1. GaAu2AgBa in #119: DFT-r2SCAN modulus of rigidity (G) 12.5 GPa, Young's modulus 35.2 GPa, transverse contraction ratio 0.41, crystal density 9.87 g/cc, inverse volume compressibility 65.8 GPa, elastic anisotropy (universal index) 0.47
2. Ta2Lu2O7Cl2 in #12: DFT-HSE06 computed direct gap Eg^dir 4.64 eV, computed SOC-corrected band gap 4.51 eV, computed minimum direct band gap with spin-orbit coupling 4.60 eV